Calculated properties

formula & case & theory & remark & surface-normal component of the infrared intensity per cell [km/mol] \\
\hline
α-cristobalite SiO2(101) with a single-silanol density of 4.9 nm⁻² & band of the bend of OH bonded to Si (the highest in wavenumber of 3 such; one mode per cell) at the reacting site after the step O-H* + Si(nPr)(OMe)3 → O-Si(OMe)3* + C3H8, 1.6 nm² surface cell & rev-vdW-DF2 & not checked against measurements; the product may have lower forms & 5.3 \\
clean Si(111)-(2×2) adatom surface & band of the scissor of PH2 bonded to Si (one mode per cell) at the reacting site after the step PH3(g) → PH2* + H* (at an adatom and the nearest rest atom (bare Si and bare Si)), 1.5 nm² surface cell & DFT (PBEsol) & not checked against measurements; the product may have lower forms & 1.0 \\